* gas-phase DEA reaction CoI(CO)2 + e⁻ → Co(CO)2⁻ + I: B2GP-PLYP-D3(BJ)//ωB97X-D3(BJ) (remark: not checked against measurements; a ground state's spin is unsure) minimum energy thermochemically required for the reaction at 0 K 2.35 eV
* the gas-phase ion-pair formation e⁻ + Se(SH)2 → Se(SH)⁺ + SH⁻ + e⁻: ωB97M-V//ωB97X-D3(BJ) (remark: not checked against measurements; a ground state's spin is unsure) minimum energy thermochemically required for the reaction at 0 K 8.96 eV
* gas-phase dissociative electron attachment e⁻ + Ti(NEt2) → Ti + NEt2⁻: B2GP-PLYP-D3(BJ)//ωB97X-D3(BJ) (remark: not checked against measurements; a ground state's spin is unsure; an electronic state is unsure) minimum energy thermochemically required for the reaction at 0 K 2.06 eV
* polar dissociation of an isolated CHF2CH2 molecule to C2H3F⁺ and F⁻ by electron impact, parent molecule: 2,2-difluoroethyl radical: r2SCAN-D4//ωB97X-D3(BJ) (remark: not checked against measurements) minimum energy thermochemically required for the reaction at 0 K 9.22 eV